Computed values

We ran HSE06 on a neutral In vacancy in Au3In (Pm-3m) (32-atom cell, Au-rich) (remark: doubtful: it includes the strain energy of another functional's geometry) and found that its formation energy is 0.18 eV.

We ran SevenNet-0 (machine-learned potential) on KRbLiHgF6 (F-43m) and found that its shear modulus (Hill average) is 13.76 GPa, its Young's modulus (Hill average) is 36.53 GPa, its highest zone-centre vibration of the computed cell is 376.9 cm⁻¹, its Poisson's ratio (Hill average) is 0.327, its longitudinal speed of sound in a polycrystal is 3.379 km/s and its transverse speed of sound in a polycrystal is 1.712 km/s.